formula & symmetry & system & functional & remark & result \\
\hline
GaAl$_{2}$N$_{3}$(1 0 0) slab & I$\bar{4}$m2 & 4.7 Å slab & r²SCAN & - & ionization energy 5.4 eV \\
ordered In$_{0.125}$Al$_{0.875}$N & Cm & neutral aluminum monovacancy (site 2 of 5), pure-element reservoirs, 32-atom supercell & SevenNet-l3i5 (machine-learned potential) & - & defect formation enthalpy ΔH$_{f}$ 8.8 eV \\
Ga$_{3}$B$_{5}$N$_{4}$As$_{4}$ & Cm & neutral gallium-on-arsenic antisite (site 3 of 4), pure-element reservoirs, 32-atom supercell & AM05 & doubtful: it includes the strain energy of another functional's geometry & defect formation enthalpy ΔH$_{f}$ 0.9 eV \\
ordered Hf$_{0.25}$Zr$_{0.5}$Ti$_{0.25}$O$_{2}$ & C2/m & neutral titanium-on-zirconium antisite, pure-element reservoirs, 36-atom supercell & r2SCAN+rVV10 & - & defect formation enthalpy ΔH$_{f}$ 1.1 eV \\
Pa3P4 & I-43d & neutral H interstitial, 28-atom cell, Pa-rich & r²SCAN & - & defect formation enthalpy ΔH$_{f}$ 0.5 eV \\
Co$_{4}$ZnSi$_{3}$ & R3 & neutral silicon monovacancy, 32 atoms per supercell & HSE & - & electronic DOS in a window of about ±0.4 eV centered on the Fermi energy 0.130 states/eV per atom; electron spin polarization in an energy window around E$_{F}$ 11.00 %; maximum spin magnetic moment on a single atom 1.572 μB \\
Ti$_{2}$Ni$_{3}$ & Cmcm & - & r2SCAN+rVV10 & - & heat of formation -0.4 eV/atom \\
YScAuAg(1 1 0) slab & F$\bar{4}$3m & 9.8 Å slab & HSE & - & work function φ 3.5 eV \\